Simulation summary

Within r2SCAN+rVV10, a surface Rh atom (bonded to H and 9 Rh; level with the adsorbate-free surface's top heavy atom; one of 2 alike) beside reacted BuSH (split into C4H9S (on Rh) and H (on Rh)) on bare Rh(111) (coverage 1.01 per nm²) (remark: other products may be lower) is found to have a bond length Rh-H of 1.84 Å, a shortest bond length Rh-Rh of 2.62 Å and a longest bond length Rh-Rh of 2.75 Å.